Simulation summary

Zn4S3Se (P3m1), (11-20) surface, 3.8 Å film by PET-OMAD-S (machine-learned potential) => surface energy 0.36 J m-2
NiCoGeSi (010) surface (#26), film thickness 5.8 Å by GGA-PBEsol => surface energy 2.42 J m-2